DFT results

| Formula | Symmetry | Case | Functional | Remark | Result |
|---|---|---|---|---|---|
| Mg5Cu | - | (10-10) film, about 9 Å thick ({11-20} on the underlying hexagonal axes), with In for the outermost Mg | PBEsol+D3(BJ) | - | theoretical band gap 0.00 eV |
| AgFeI$_{4}$ | I-4 | Se substitutional on I (Se$_\text{I}$), dopant: Se, 12.5% | PBEsol | not the ground state | lattice constant a 6.054 Å; lattice constant c 11.18 Å; mean distance from the doped site to its 2 nearest neighbours 2.365 Å; change in volume per atom -6.979 % |
| Ti$_{2}$MnPt$_{2}$PdAl$_{2}$ | P-4m2 | neutral Al vacancy defect (Vac$_\text{Al}$), 32 atoms per supercell | PBEsol | - | mean outward shift of the defect site's first shell of neighbours -0.039 Å; largest shift of a host atom 0.164 Å |
| TiMnRuSn | F-43m | - | MACE-MPA-0 (machine-learned potential) | - | volume 15.3 Å³/atom |